Computed values

HfTe5 in Cmcm, #63 | r2SCAN+rVV10 | E_form: -0.50 eV atom⁻¹
BaRh2Pb3 in P6/mmm, #191 | r²SCAN | E_form: -0.20 eV atom⁻¹
Ta2OsPtSn2 in I-42d, #122 | r2SCAN+rVV10 | E_form: -0.43 eV atom⁻¹
TcI2Cl2 in P2/c, #13 | r2SCAN+rVV10 | E_form: -0.62 eV atom⁻¹